Simulation summary

Task: estimate the PBEsol ΔSCF on r²SCAN+rVV10 geometries result for a C atom (in a molecule with no bond to the surface; bonded to 3 H and C) of intact adsorbed BuNH2 on α-cristobalite SiO2(101) surface with 4.9 single silanol groups per nm² (coverage 0.61 per nm²) (remark: not checked against measurements).
Answer: core-level C 1s binding-energy shift (relative to C bonded to 3 H and C in gaseous BuNH2) -0.34 eV

Task: estimate the PBEsol ΔSCF on r²SCAN+rVV10 geometries result for a C atom (in CH3In; bonded to 3 H and In) of reacted InMe3 (split into CH3In (on Ru) and 2 × CH3 (on Ru)) on (2×2)-O/Ru(0001) (0.25 ML, hcp hollow) (coverage 0.99 per nm²) (remark: not checked against measurements; other products may be lower).
Answer: C 1s core-electron binding energy shift (ΔCEBE) from C attached to 3 H and one In in gaseous Me3In, with the substrate's pre-adsorption work function φ added -0.31 eV